We ran r2SCAN on RbScO2 [R-3m] and found that its electron effective mass m* is 0.64 m0.

When orthorhombic LaSeCl [Pnma] is calculated with r²SCAN+rVV10, the electron effective mass m* is 0.66 m0.

When monoclinic Rb$_3$GeS$_3$ [C2/m] is calculated with r²SCAN+rVV10, the electron effective mass m* is 0.77 m0.

When orthorhombic Sr$_2$YCu$_2$CoO$_7$ [Fmmm] is calculated with r²SCAN+U, the electron effective mass m* is 1.00 m0.

We ran r2SCAN on monoclinic CoCrS$_3$ [P2$_1$/m] and found that its electron effective mass m* is 0.83 m0.

We ran r2SCAN on cubic CaZn$_3$Sn$_4$O$_{12}$ [Im$\bar{3}$] and found that its electron effective mass m* is 0.25 m0.

We ran r2SCAN on La2MgH8 [Immm] and found that its electron effective mass m* is 0.53 m0.

We ran r2SCAN on hexagonal LaZn$_3$P$_3$ [P6$_3$/m] and found that its electron effective mass m* is 0.46 m0.

When orthorhombic thallium(III) sulfide (Tl$_2$S$_3$) [Cmc2$_1$] is calculated with r²SCAN+rVV10, the electron effective mass m* is 0.31 m0.

When rhombohedral Li$_3$DySe$_3$ [R$\bar{3}$] is calculated with r2SCAN, the electron effective mass m* is 1.20 m0.

We ran r²SCAN+U on olivine lithium cobalt arsenate and found that its electron effective mass m* is 0.49 m0.

We ran r2SCAN on orthorhombic Sr$_2$ScGaO$_5$ [Cmc2$_1$] and found that its electron effective mass m* is 0.45 m0.

We ran r²SCAN+rVV10 on triclinic C$_{28}$H$_{28}$CoN$_2$O$_6$ [P$\bar{1}$] and found that its electron effective mass m* is 5.00 m0.

We ran r²SCAN+U on tetragonal CoGaRhO$_4$ [P4$_1$22] and found that its electron effective mass m* is 0.80 m0.

When triclinic C$_{14}$H$_{16}$O$_2$ [P$\bar{1}$] is calculated with r²SCAN+rVV10, the electron effective mass m* is 8.40 m0.

We ran r²SCAN+rVV10 on orthorhombic CsAuS [Cmcm] and found that its electron effective mass m* is 0.55 m0.

We ran r²SCAN+U on rhombohedral Na$_6$TiCl$_8$ [R$\bar{3}$m] and found that its electron effective mass m* is 13.00 m0.

When CuTa2O6 [Imm2] is calculated with r2SCAN, the electron effective mass m* is 12.00 m0.

We ran r²SCAN+U on triclinic Ba$_2$MgMo$_4$(P$_2$O$_7$)$_4$ [P1] and found that its electron effective mass m* is 18.00 m0.

We ran r2SCAN on monoclinic Cs$_3$RbRe$_2$O$_8$ [C2/m] and found that its electron effective mass m* is 9.00 m0.

We ran r2SCAN on pyrite-type tin dioxide and found that its electron effective mass m* is 0.18 m0. In the lab, SnO2 (P42/mnm) shows an electron mass of 0.3 m_e (density-of-states).

We ran r²SCAN+U+rVV10 on monoclinic RbMnGeBr$_5$ [C2/c] and found that its electron effective mass m* is 1.30 m0.

We ran r²SCAN+rVV10 on anti-K2NiF4-type Ba$_4$Bi$_2$O and found that its electron effective mass m* is 0.24 m0.

When rhombohedral NaBi$_2$OsO$_6$ [R3] is calculated with r2SCAN, the electron effective mass m* is 4.10 m0.

When hexagonal Cs$_3$Ba$_4$(CO$_3$)$_3$F$_5$ [P6$_3$mc] is calculated with r2SCAN, the electron effective mass m* is 1.60 m0.

When orthorhombic CuPtIrS$_4$ [Imma] is calculated with r2SCAN, the electron effective mass m* is 0.30 m0.

We ran r²SCAN+rVV10 on triclinic C$_{17}$H$_{14}$CoN$_2$O$_4$ [P$\bar{1}$] and found that its electron effective mass m* is 2.50 m0.

When monoclinic CaMgGe$_2$O$_6$ [C2/c] is calculated with r2SCAN, the electron effective mass m* is 0.42 m0.

We ran r2SCAN on monoclinic K$_2$Cu$_5$(OH)$_4$Cl$_8$·2H$_2$O [Pc] and found that its electron effective mass m* is 16.00 m0.

When trigonal Ba$_3$CdU$_2$S$_9$ [P$\bar{3}$m1] is calculated with r²SCAN+rVV10, the electron effective mass m* is 3.30 m0.

When rhombohedral Na$_2$BaV$_2$O$_7$ [R32] is calculated with r2SCAN, the electron effective mass m* is 8.20 m0.

When C7H14N4OS [P-1] is calculated with r²SCAN+rVV10, the electron effective mass m* is 6.30 m0.